Simulation summary

ruthenium aluminide (space group Pm-3m, No. 221), freestanding (111) thin film (t = 0.78 nm), thickness 9 atomic layers, two Al-terminated surfaces, plus an ordered top-side H adlayer, areal density 6.5 at./nm², T = 300 K, I ∥ [10-1]
functional: RPBE on rescaled r2SCAN geometries
remark: not checked against measurements
ballistic electrical conductance per unit width with a rigid -0.2 eV shift of the Fermi level: 7.12 G₀/nm
ballistic electrical conductance per unit width with a rigid -0.1 eV shift of the Fermi level: 7.23 G₀/nm
ballistic electrical conductance per unit width with a rigid +0.1 eV shift of the Fermi level: 6.12 G₀/nm
ballistic electrical conductance per unit width with a rigid +0.2 eV shift of the Fermi level: 6.28 G₀/nm

TaN (space group P-6m2), free-standing 0.43 nm thick (0001) film, 3 atomic layers, both faces Ta-terminated, 300 K, current along [1-100]
functional: PBEsol on rescaled r2SCAN geometries
remark: not checked against measurements; functionals differ widely on its moments
width-normalised Sharvin conductance G_Sh/W: 8.23 G₀/nm
Sharvin conductance per unit area: 1.48 ×10¹⁵ S/m²
(G_bal/A)/(G_bal/A)_bulk: 31.9
fraction of bulk conductivity at the same constant scattering time: 25.7

MoSi2 (space group I4/mmm), free-standing 1.13 nm thick (110) film, 5 atomic layers, with 5.6 N atoms/nm² adsorbed in an ordered layer on the top face, 300 K, current along [1-10]
functional: DFT (r2SCAN)
remark: not checked against measurements
ballistic electrical conductance per unit width with a rigid -0.2 eV shift of the Fermi level: 2.65 G₀/nm
ballistic electrical conductance per unit width with a rigid -0.1 eV shift of the Fermi level: 2.57 G₀/nm
ballistic electrical conductance per unit width with a rigid +0.1 eV shift of the Fermi level: 4.59 G₀/nm
ballistic electrical conductance per unit width with a rigid +0.2 eV shift of the Fermi level: 5.02 G₀/nm

cobalt monosilicide (space group P213, No. 198), freestanding (100) thin film (t = 0.22 nm), 4 atomic planes, Co/Si-terminated top and bottom, each cut 0.87 Å above the next Co/Si plane, 300 K, J ∥ lower-σ in-plane <100> axis
functional: PBEsol on rescaled r2SCAN geometries
remark: not checked against measurements; the relaxation wasn't fully converged; functionals differ widely on its moments
width-normalised Sharvin conductance G_Sh/W: 3.05 G₀/nm
Sharvin conductance per unit area: 1.08 ×10¹⁵ S/m²
(G_bal/A)/(G_bal/A)_bulk: 14.2
fraction of bulk conductivity at the same constant scattering time: 34.6
percentage of ballistic conductance carried by majority-spin electrons: 44 %

Al1 Ir1 (space group Pm-3m, No. 221), freestanding (110) thin film (t = 1.06 nm), 5-atomic-layer slab, ordered O adsorption on the top side at a coverage of 7.9 × 10¹⁴ atoms/cm², conduction along [1-10] at 300 K
functional: PBEsol on rescaled r2SCAN geometries
remark: not checked against measurements
ballistic electrical conductance per unit width with a rigid -0.2 eV shift of the Fermi level: 3.95 G₀/nm
ballistic electrical conductance per unit width with a rigid -0.1 eV shift of the Fermi level: 4.07 G₀/nm
ballistic electrical conductance per unit width with a rigid +0.1 eV shift of the Fermi level: 3.90 G₀/nm
ballistic electrical conductance per unit width with a rigid +0.2 eV shift of the Fermi level: 3.82 G₀/nm

ruthenium (space group P63/mmc, No. 194), freestanding (10-10) thin film (t = 1.17 nm), 10 atomic planes, Ru termination top and bottom with bulk-truncated d_12 = 0.78 Å, ordered N adsorption on the top side, coverage 8.7 atoms/nm², 300 K, I ∥ [1-210]
functional: DFT (r2SCAN)
remark: not checked against measurements; magnetic here, unlike the bulk, perhaps spuriously; functionals differ widely on its moments
ballistic electrical conductance per unit width with a rigid -0.2 eV shift of the Fermi level: 16.6 G₀/nm
ballistic electrical conductance per unit width with a rigid -0.1 eV shift of the Fermi level: 17.1 G₀/nm
ballistic electrical conductance per unit width with a rigid +0.1 eV shift of the Fermi level: 18.2 G₀/nm
ballistic electrical conductance per unit width with a rigid +0.2 eV shift of the Fermi level: 19.0 G₀/nm

iridium monosilicide (space group Pnma, No. 62), freestanding (100) thin film (t = 1.11 nm), atomic layers: 12, termination: Si on Ir (both faces), unrelaxed first interlayer spacing: 1.00 Å, temperature: 300 K, current direction: [010]
functional: DFT (r2SCAN)
remark: not checked against measurements
ballistic electrical conductance per unit width with a rigid -0.2 eV shift of the Fermi level: 8.87 G₀/nm
ballistic electrical conductance per unit width with a rigid -0.1 eV shift of the Fermi level: 9.02 G₀/nm
ballistic electrical conductance per unit width with a rigid +0.1 eV shift of the Fermi level: 8.45 G₀/nm
ballistic electrical conductance per unit width with a rigid +0.2 eV shift of the Fermi level: 8.43 G₀/nm

Ir (space group Fm-3m), free-standing 1.09 nm thick (110) film, 8 atomic layers, 300 K, current along [1-10]
functional: PBEsol on rescaled r2SCAN geometries
remark: not checked against measurements; a lower magnetic state may have been missed; functionals differ widely on its moments
ballistic electrical conductance per unit width with a rigid -0.2 eV shift of the Fermi level: 18.9 G₀/nm
ballistic electrical conductance per unit width with a rigid -0.1 eV shift of the Fermi level: 20.1 G₀/nm
ballistic electrical conductance per unit width with a rigid +0.1 eV shift of the Fermi level: 23.3 G₀/nm
ballistic electrical conductance per unit width with a rigid +0.2 eV shift of the Fermi level: 24.8 G₀/nm

scandium trialuminide (space group Pm-3m, No. 221), freestanding (100) thin film (t = 1.02 nm), thickness 5 atomic layers, two Al-terminated surfaces, plus an ordered top-side H adlayer, areal density 6 at./nm², T = 300 K, I ∥ [010]
functional: RPBE on rescaled r2SCAN geometries
remark: not checked against measurements
width-normalised Sharvin conductance G_Sh/W: 7.89 G₀/nm
Sharvin conductance per unit area: 0.591 ×10¹⁵ S/m²
(G_bal/A)/(G_bal/A)_bulk: 1.03
fraction of bulk conductivity at the same constant scattering time: 0.784
ballistic conductance normalized to the clean-film value in the same crystallographic direction: 1.10

copper (space group Fm-3m, No. 225), freestanding (100) thin film (t = 0.72 nm), 4-layer slab at 300 K, current in the [001] direction
functional: DFT (r2SCAN)
remark: not checked against measurements
width-normalised Sharvin conductance G_Sh/W: 10.4 G₀/nm
Sharvin conductance per unit area: 1.12 ×10¹⁵ S/m²
(G_bal/A)/(G_bal/A)_bulk: 1.01
fraction of bulk conductivity at the same constant scattering time: 0.932

cobalt disilicide (space group Fm-3m, No. 225), freestanding (111) thin film (t = 3.07 nm), conduction along [1-21] at 300 K, slab of 30 atomic layers cleaved to leave Si 0.77 Å above the underlying Co plane on each face, ordered array of 8.2 H adatoms per nm² on the upper face
functional: RPBE on rescaled r2SCAN geometries
remark: not checked against measurements
width-normalised Sharvin conductance G_Sh/W: 27.3 G₀/nm
Sharvin conductance per unit area: 0.681 ×10¹⁵ S/m²
(G_bal/A)/(G_bal/A)_bulk: 0.853
fraction of bulk conductivity at the same constant scattering time: 0.709
ballistic conductance normalized to the clean-film value in the same crystallographic direction: 0.922

nickel monoaluminide (space group Pm-3m, No. 221), freestanding (110) thin film (t = 1.82 nm), 9-atomic-layer slab, ordered F adsorption on the top side at a coverage of 8.6 × 10¹⁴ atoms/cm², conduction along [1-10] at 300 K
functional: DFT (r2SCAN)
remark: not checked against measurements
ballistic electrical conductance per unit width with a rigid -0.2 eV shift of the Fermi level: 20.4 G₀/nm
ballistic electrical conductance per unit width with a rigid -0.1 eV shift of the Fermi level: 19.7 G₀/nm
ballistic electrical conductance per unit width with a rigid +0.1 eV shift of the Fermi level: 19.1 G₀/nm
ballistic electrical conductance per unit width with a rigid +0.2 eV shift of the Fermi level: 18.3 G₀/nm

RhAl (space group Pm-3m), free-standing 4 nm thick (110) film, 19 atomic layers, 300 K, current along [1-10]
functional: RPBE on rescaled r2SCAN geometries
remark: not checked against measurements
ballistic electrical conductance per unit width with a rigid -0.2 eV shift of the Fermi level: 17.9 G₀/nm
ballistic electrical conductance per unit width with a rigid -0.1 eV shift of the Fermi level: 18.2 G₀/nm
ballistic electrical conductance per unit width with a rigid +0.1 eV shift of the Fermi level: 21.1 G₀/nm
ballistic electrical conductance per unit width with a rigid +0.2 eV shift of the Fermi level: 25.5 G₀/nm

Ta (space group Im-3m), free-standing 1.17 nm thick (110) film, 5 atomic layers, with 6.5 O atoms/nm² adsorbed in an ordered layer on the top face, 300 K, current along [1-1-1]
functional: PBEsol on rescaled r2SCAN geometries
remark: not checked against measurements
ballistic electrical conductance per unit width with a rigid -0.2 eV shift of the Fermi level: 15.6 G₀/nm
ballistic electrical conductance per unit width with a rigid -0.1 eV shift of the Fermi level: 15.7 G₀/nm
ballistic electrical conductance per unit width with a rigid +0.1 eV shift of the Fermi level: 15.2 G₀/nm
ballistic electrical conductance per unit width with a rigid +0.2 eV shift of the Fermi level: 14.6 G₀/nm

molybdenum (space group Im-3m, No. 229), freestanding (111) thin film (t = 0.46 nm), 5-layer slab at 300 K, current in the [1-21] direction
functional: RPBE on rescaled r2SCAN geometries
remark: not checked against measurements; very sensitive to the Fermi level
width-normalised Sharvin conductance G_Sh/W: 1.53 G₀/nm
Sharvin conductance per unit area: 0.258 ×10¹⁵ S/m²
(G_bal/A)/(G_bal/A)_bulk: 0.214
fraction of bulk conductivity at the same constant scattering time: 0.0693

gold (space group Fm-3m, No. 225), freestanding (100) thin film (t = 1.24 nm), 6-layer slab at 300 K, current in the [001] direction
functional: RPBE on rescaled r2SCAN geometries
remark: not checked against measurements
width-normalised Sharvin conductance G_Sh/W: 12.8 G₀/nm
Sharvin conductance per unit area: 0.786 ×10¹⁵ S/m²
(G_bal/A)/(G_bal/A)_bulk: 0.937
fraction of bulk conductivity at the same constant scattering time: 0.899